Computed values

PBE gives tin [Pm-3m] a density of 6.689 g/cm³, an average nearest-neighbor distance of 3.089 Å, a lattice parameter a of 3.089 Å and an average Sn-site bond length (3 nearest neighbors) of 3.089 Å. In experiments on Sn (β (white, body-centred tetragonal), I41/amd), the density is 7.29 g/cm³. PBEsol predicts that InB2AlN4 [P3m1] has a density of 4.933 g/cm³, an average nearest-neighbor distance of 1.672 Å, a lattice parameter a of 2.938 Å, a lattice parameter c of 9.885 Å and an average B-site bond length (4 nearest neighbors) of 1.704 Å. PBE predicts that the indium gallium aluminum selenide InGaAl2Se6 [R3] has a density of 5.199 g/cm³, an average nearest-neighbor distance of 2.579 Å, a lattice parameter a of 6.637 Å, a lattice parameter c of 17.89 Å and an average Se-site bond length (4 nearest neighbors) of 2.655 Å. PBE predicts that the gallium aluminum phosphide GaAlP2 [P-4m2] has a density of 3.157 g/cm³, an average nearest-neighbor distance of 2.382 Å, a lattice parameter a of 3.896 Å, a lattice parameter c of 5.499 Å and an average P-site bond length (4 nearest neighbors) of 2.384 Å. PBEsol predicts that Al2PBi [R3m] has a density of 4.756 g/cm³, an average nearest-neighbor distance of 2.469 Å, a lattice parameter a of 4.157 Å, a lattice parameter c of 20.57 Å and an average Bi-site bond length (4 nearest neighbors) of 2.666 Å. PBEsol predicts that the zirconium molybdenum nitride ZrMoN2 [R-3m] has a density of 8.318 g/cm³, an average nearest-neighbor distance of 2.200 Å, a lattice parameter a of 3.161 Å, a lattice parameter c of 14.90 Å and an average Mo-site bond length (6 nearest neighbors) of 2.194 Å. PBEsol gives barium orthotitanate [I4/mmm] a density of 6.047 g/cm³, an average nearest-neighbor distance of 2.203 Å, a lattice parameter a of 3.996 Å, a lattice parameter c of 13.30 Å and an average Ba-site bond length (9 nearest neighbors) of 2.794 Å. Experimentally, Ba2TiO4 (P21/c) has a density of 5.3 g/cm³ (pycnometric). PBE gives indium(I) sulfide [Pn-3m] a density of 3.055 g/cm³, an average nearest-neighbor distance of 2.848 Å, a lattice parameter a of 6.577 Å and an average In-site bond length (2 nearest neighbors) of 2.848 Å. Measurements on In2S (phase not stated) find a density of 5.87 g/cm³.